DFT results

Task: estimate the r2SCAN+rVV10 result for the band of the O-H stretch of OH bonded to Hf (the 2nd highest in wavenumber of 3 such; one mode per cell) at the reacting site before the step Hf-O-H* + Hf(NMe2)4 → Hf-O-Hf(NMe2)3* + HNMe2 (earlier: HfCl4 binds at O-H and loses Cl as HCl, then H2O replaces the grafted group's Cl with OH, releasing HCl (three times)) on α-cristobalite SiO2(101) slab bearing 4.9 single silanols (≡Si-OH) per square nanometer of surface (1.6 nm² cell) (remark: not checked against measurements).
Answer: integrated IR absorption intensity per cell, polarised along the surface normal 0.5 km/mol

Task: estimate the GGA-PBEsol result for the band of the Si-N stretch of NH2 bonded to Hf and Si (mixed with the motion of the slab's own bonds; symmetric Si-N stretch of N bonded to Hf and two Si; 5 modes per cell) at the reacting site after the step N-HfCl2(NH2)* + NH3 → N-HfCl(NH2)2* + HCl (earlier: HfCl4 binds at N-H and loses Cl as HCl, then NH3 replaces the grafted group's Cl with NH2, releasing HCl) on β-Si3N4(0001) with 6.0 NH2 and 6.0 NH per nm² (1.5 nm² cell) (remark: not checked against measurements; the product may have lower forms; less sure, as it couples to atoms that were held).
Answer: integrated IR absorption intensity per cell, polarised along the surface normal 160 km/mol